Calculated properties

Q: What does SevenNet-l3i5 (machine-learned potential) give for HfGeSe$_{4}$ (I4$_{1}$/a)?
A: The formation enthalpy is -0.65 eV atom⁻¹.

Q: What does PBEsol give for AcMnTeO$_{6}$ (P312) (remark: doubtful)?
A: The average volume per atom is 13.8 Å3/atom.

Task: estimate the PBEsol result for Mo3Cr2C2N3 (I4mm).
Answer: average volume per atom 9.5 Å3/atom

Task: estimate the LDA result for ScHfP2 (R-3m).
Answer: formation enthalpy -1.52 eV atom⁻¹

Task: estimate the PET-OMat-S (machine-learned potential) result for Cs$_{2}$InCrI$_{6}$ (Fm-3m) (remark: not the ground state).
Answer: average volume per atom 44.9 Å3/atom

Task: estimate the MACE-MPA-0 (machine-learned potential) result for Cu$_{4}$Zn$_{2}$SiGeS$_{8}$ (C2) (+2% uniaxial deformation along [010]).
Answer: elastic strain energy 1.204 meV/atom and σ (uniaxial, tension positive) 1.023 GPa

Task: estimate the SG4 result for AgCuAuSn (Pmmm).
Answer: formation enthalpy -0.05 eV atom⁻¹

Task: estimate the HSEsol result for P$_{4}$Se$_{2}$S$_{3}$ (C2/c).
Answer: calculated bandgap 1.19 eV

Q: What does HSE06 give for C6H14N8NiO2 (P21/c)?
A: The calculated direct gap E$_{g}$,dir is 3.090 eV.

Q: What does PBEsol give for CaZnCdWO$_{6}$ (R3)?
A: The formation enthalpy is -2.06 eV atom⁻¹.

Q: What does PBEsol+SOC give for V$_{7}$Cu (Im-3m)?
A: The mean density of states in a window of roughly ±0.2 eV centred on E$_{F}$ is 1.328 states/eV per atom.

Task: estimate the r2SCAN result for Al4GaN5 (I-4m2).
Answer: isotropic shear modulus μ (Hill approximation) 129.5 GPa, Young's modulus (Voigt–Reuss–Hill average) 322.1 GPa, elastic constant C$_{11}$ 424.5 GPa, elastic constant C$_{12}$ 43.48 GPa and elastic constant C$_{13}$ 161.4 GPa

Task: estimate the r2SCAN+D3(BJ) result for HfVPt$_{2}$Se$_{8}$ (P2/m) ((010)-layered antiferromagnetic order).
Answer: calculated bandgap 0.00 eV

Q: What does HSE06 give for CsPdO$_{6}$Br (P312) (biaxial ε$_{∥}$ = +1.5%, (11-20) plane)?
A: The calculated bandgap is 3.20 eV.

Q: What does SG4 give for InGa$_{4}$P$_{2}$As$_{3}$ (Imm2) (uniaxial [010] strain of -3%, laterally clamped)?
A: The calculated direct gap E$_{g}$,dir is 0.733 eV.

Task: estimate the EAM (force field) result for Fe4Pd3 (I4/mmm).
Answer: elastic constant C$_{44}$ 91.48 GPa, ν$_{VRH}$ 0.388, polycrystalline longitudinal sound velocity 4.550 km s⁻¹, v$_{t}$ (polycrystal) 1.948 km s⁻¹ and Debye temperature (elastic) 278.2 K

Q: What does PET-OMAD-S+D3(BJ) (machine-learned potential) give for Ca$_{2}$Al$_{2}$Te$_{5}$ (P-3m1) (biaxial ε$_{∥}$ = +1.6%, (0001) plane)?
A: The average volume per atom is 31.0 Å3/atom.

Q: What does PET-OMat-S (machine-learned potential) give for VCu3 (Pmmn)?
A: The min. optical phonon freq. at Γ (imag. as negative) is 70.59 cm-1.

Task: estimate the PET-OMat-S (machine-learned potential) result for Sn$_{2}$HgBi$_{2}$ (I4/mmm).
Answer: average volume per atom 36.4 Å3/atom

Q: What does SevenNet-l3i5 (machine-learned potential) give for UPO (P4/nmm)?
A: The min. optical phonon freq. at Γ (imag. as negative) is -283.1 cm-1.

Task: estimate the optB88-vdW result for In2TeSe (Fmmm) (remark: doubtful: it includes the strain energy of another functional's geometry).
Answer: formation enthalpy -0.37 eV atom⁻¹

Task: estimate the r2SCAN result for Zr3Si2GeN8 (Cm) (at 10 GPa).
Answer: calculated direct gap E$_{g}$,dir 0.862 eV

Q: What does PBEsol give for orthorhombic SrCuO$_{2}$ (uniaxial [010] strain of +2%, laterally clamped)?
A: The magnetic moment is 0.07 μB/atom.

Task: estimate the HSE06 result for CdBH$_{5}$ (C2/c) (biaxial ε$_{∥}$ = -1.5%, (001) plane).
Answer: conduction-band effective mass 0.59 mₑ